r2SCAN+rVV10 predicts that orthorhombic BSeCl (space group #38) has a theoretical Kane energy parameter of the lowest vertical band-to-band transition of 2.74 eV.
r²SCAN gives orthorhombic ThSeS (space group #62) (gap: HSE06, wavelength: 589, thickness: 500) a theoretical Kane energy parameter of the lowest vertical band-to-band transition of 0.00 eV.
r²SCAN predicts that KAgO (space group I4/mmm) has a theoretical Kane energy parameter of the lowest vertical band-to-band transition of 0.00 eV.
r2SCAN+rVV10 predicts that hexagonal AlSeF (space group #187) has a theoretical Kane energy parameter of the lowest vertical band-to-band transition of 0.16 eV.
r²SCAN predicts that Ba2HfSbO6 (space group Cmmm) (gap: HSE06, wavelength: 589, thickness: 500) has a theoretical Kane energy parameter of the lowest vertical band-to-band transition of 1.78 eV.
r2SCAN+rVV10 gives cubic Cs2LiAlCl6 (space group #225) (gap: HSE06, wavelength: 589, thickness: 500) a theoretical Kane energy parameter of the lowest vertical band-to-band transition of 0.00 eV.
r2SCAN+rVV10 predicts that tetragonal NaInTe2 (space group #140) has a theoretical Kane energy parameter of the lowest vertical band-to-band transition of 0.00 eV and a theoretical absorption onset offset E_onset − Eg of 0.99 eV.
r²SCAN predicts that monoclinic Hg3SnF6 (space group #12) has a theoretical Kane energy parameter of the lowest vertical band-to-band transition of 3.23 eV.
r2SCAN+rVV10 gives tetragonal CsBr2F (space group #123) a theoretical Kane energy parameter of the lowest vertical band-to-band transition of 0.02 eV.
r²SCAN gives orthorhombic SrCuScSe3 (space group #63) a theoretical Kane energy parameter of the lowest vertical band-to-band transition of 0.03 eV.
r2SCAN+rVV10 gives monoclinic thallous triiodide (space group #12) (gap: HSE06, wavelength: 589, thickness: 500) a theoretical Kane energy parameter of the lowest vertical band-to-band transition of 0.00 eV.
r2SCAN+rVV10 predicts that rhombohedral NaIBr2 (space group #166) has a theoretical Kane energy parameter of the lowest vertical band-to-band transition of 0.00 eV.
r2SCAN+rVV10 gives rhombohedral Ba2AsI (space group #166) a theoretical Kane energy parameter of the lowest vertical band-to-band transition of 0.40 eV.
r2SCAN+rVV10 gives monoclinic Ba2ZnO2I2 (space group #12) (gap: HSE06, wavelength: 589, thickness: 500) a theoretical Kane energy parameter of the lowest vertical band-to-band transition of 5.67 eV.
r²SCAN predicts that monoclinic AcSeBr (space group #14) has a theoretical Kane energy parameter of the lowest vertical band-to-band transition of 0.51 eV.
r²SCAN gives chalcopyrite cadmium germanium diphosphide (space group #122) a theoretical Kane energy parameter of the lowest vertical band-to-band transition of 4.37 eV and a theoretical absorption onset offset E_onset − Eg of 0.24 eV.